formula	system	functional	remark	result
isolated neutral Li–Cu diatomic system	state: lowest found, energy reference: free atoms	scalar-relativistic ωB97M-V	not checked against measurements	pair potential V(r) at r = 0.07 Å 10676.6 eV; pair potential V(r) at r = 0.1 Å 6259.2 eV; pair potential V(r) at r = 0.125 Å 4375.5 eV; pair potential V(r) at r = 0.15 Å 3199.5 eV; pair potential V(r) at r = 0.2 Å 1841.4 eV; pair potential V(r) at r = 0.25 Å 1128.5 eV
isolated neutral N–Co diatomic system	state: lowest found, energy reference: free atoms	scalar-relativistic PBE0	not checked against measurements	pair potential V(r) at r = 0.9 Å 29.89 eV; pair potential V(r) at r = 1 Å 15.83 eV; pair potential V(r) at r = 1.1 Å 7.532 eV; pair potential V(r) at r = 1.2 Å 2.688 eV; pair potential V(r) at r = 1.3 Å 0.084 eV; pair potential V(r) at r = 1.4 Å -1.442 eV